Simulation summary

RhAgF6 (rhodium silver fluoride) (No. 148), Cu incorporated on the Ag sublattice (CuAg), 1-in-4 replacement; DFT (PBEsol); substitution energy: -0.80 eV